rhombohedral LiSnTe₂ (lithium tin telluride) [R-3m, No. 166], (10-14) surface
functional: r²SCAN
work function: 4.80 eV